Computed values

Ti2TaW3Al10 (space group P4mm) was studied in rSCAN, where its density of states within about 0.4 eV of the Fermi level equals 0.456 states/eV per atom.
Within PBE, Mg2HgZnO4 (space group I4mm) is found to have a density of states within about 0.4 eV of the Fermi level of 0.066 states/eV per atom and an energy relative to the P4mm order with 29% unlike pairs of -2.516 meV/atom.
Within revTPSS, Hf2ZrTaO8 (space group Pmm2) (+1% biaxial strain in the (001) plane) (remark: doubtful) is found to have a density of states within about 0.4 eV of the Fermi level of 0.281 states/eV per atom.
Within r2SCAN, Nb3Ru8Al (space group R3m) is found to have a density of states within about 0.4 eV of the Fermi level of 1.073 states/eV per atom.
Pb2CaTa3O9 (space group P4/mmm) (+0.5% biaxial strain in the (001) plane) was studied in PBEsol, where its density of states within about 0.4 eV of the Fermi level equals 0.353 states/eV per atom, its energy relative to the unstrained cell equals 0.764 meV/atom and its mean in-plane stress, positive in tension equals 2.158 GPa.
Within r2SCAN+rVV10, Ti2TaMoAl12 (space group P4/mmm) is found to have a density of states within about 0.4 eV of the Fermi level of 0.287 states/eV per atom.
Within r2SCAN+D3(BJ), W3MoSe2Te6 (space group Pm) (-3% biaxial strain in the (001) plane) is found to have a density of states within about 0.4 eV of the Fermi level of 0.232 states/eV per atom, an energy relative to the unstrained cell of 27.59 meV/atom and a mean in-plane stress, positive in tension of -6.295 GPa.
Within PBEsol, CoNb3S6 (space group P6322) (+1.5% biaxial strain in the (0001) plane) is found to have a density of states within about 0.4 eV of the Fermi level of 0.511 states/eV per atom, an energy relative to the unstrained cell of 5.530 meV/atom and a mean in-plane stress, positive in tension of 3.796 GPa.
Within rev-vdW-DF2, Nb2W2S7Se (space group P3m1) is found to have a density of states within about 0.4 eV of the Fermi level of 0.363 states/eV per atom.
TiMn2 (space group P63/mmc) (+2.4% biaxial strain in the (0001) plane) was studied in PBE, where its density of states within about 0.4 eV of the Fermi level equals 1.303 states/eV per atom, its spin polarisation near the Fermi level equals 17.00 %, its energy relative to the unstrained cell equals 13.82 meV/atom and its mean in-plane stress, positive in tension equals 6.953 GPa.
Ta3Mo2CrN6 (space group P3m1) (+0.5% biaxial strain in the (0001) plane) was studied in r2SCAN, where its density of states within about 0.4 eV of the Fermi level equals 0.426 states/eV per atom.
Within WC, Sb3Al3P5As (space group Pmm2) (on the lattice of Ga3Al3P5As) is found to have a density of states within about 0.4 eV of the Fermi level of 0.311 states/eV per atom.
Within r2SCAN, MnNi3 (space group P4/mmm) (+1.6% uniaxial strain along [001]) (remark: doubtful) is found to have a density of states within about 0.4 eV of the Fermi level of 1.161 states/eV per atom.
SbB2As3 (space group Cmc21) (at 16 GPa) was studied in r2SCAN, where its density of states within about 0.4 eV of the Fermi level equals 0.165 states/eV per atom.
RuFe2Pd (space group P4/mmm) (-1.6% biaxial strain in the (001) plane) was studied in PBE (remark: doubtful), where its density of states within about 0.4 eV of the Fermi level equals 1.242 states/eV per atom, its largest spin moment on one atom equals 2.969 μB, its energy relative to the unstrained cell equals 3.910 meV/atom and its mean in-plane stress, positive in tension equals -2.433 GPa.
Within PBEsol, Hf5NbN6 (space group P2/m) is found to have a density of states within about 0.4 eV of the Fermi level of 0.304 states/eV per atom.